Calculations on Cu<sub>2</sub>Ge<sub>2</sub>MgY in #164 with DFT-r2SCAN yield an elastic constant (C11) of 212 GPa, an elastic constant (C12) of 64.2 GPa, an elastic constant (C13) of 49.3 GPa, an elastic constant (C33) of 123 GPa, an elastic constant (C44) of 51.1 GPa and an elastic constant (C14) of 15.7 GPa.

Calculations on Ba2ZnAsP in Pmmn with r2SCAN+rVV10 yield an elastic constant (C44) of 22.9 GPa, an elastic constant (C55) of 10.2 GPa and an elastic constant (C66) of 18.7 GPa.

With r2SCAN+U, we obtain for CoFeO<sub>8</sub>P<sub>2</sub> in #11 an elastic constant (C44) of 56.9 GPa, an elastic constant (C55) of 51.5 GPa, an elastic constant (C66) of 45.3 GPa, an elastic constant (C15) of -4.8 GPa, an elastic constant (C25) of -1.3 GPa and an elastic constant (C35) of -5.6 GPa.

With DFT-r2SCAN, we obtain for MnS<sub>2</sub>Sr in #14 an elastic constant (C44) of 23.5 GPa, an elastic constant (C55) of 38.1 GPa, an elastic constant (C66) of 3.4 GPa, an elastic constant (C15) of -6.7 GPa, an elastic constant (C25) of 5.2 GPa and an elastic constant (C35) of 0.3 GPa.

With r2SCAN+rVV10, we obtain for SrLaAuSeS2 in Cmcm (remark: elastically unstable) an elastic constant (C44) of -12.2 GPa, an elastic constant (C55) of 26.3 GPa and an elastic constant (C66) of 35.6 GPa.

With r2SCAN+rVV10, we obtain for ammineite (Cl<sub>2</sub>CuH<sub>6</sub>N<sub>2</sub>) an elastic constant (C44) of 10.4 GPa, an elastic constant (C55) of 10.8 GPa and an elastic constant (C66) of 15.2 GPa.

With DFT-r2SCAN, we obtain for Au<sub>5</sub>Ca in #216 an elastic constant (C11) of 142 GPa, an elastic constant (C12) of 99.8 GPa and an elastic constant (C44) of 36.4 GPa.

Calculations on Co<sub>2</sub>Nb<sub>9</sub>S<sub>6</sub> in #189 with DFT-r2SCAN yield an elastic constant (C11) of 183 GPa, an elastic constant (C12) of 87.6 GPa, an elastic constant (C13) of 83.7 GPa, an elastic constant (C33) of 230 GPa and an elastic constant (C44) of 66.1 GPa.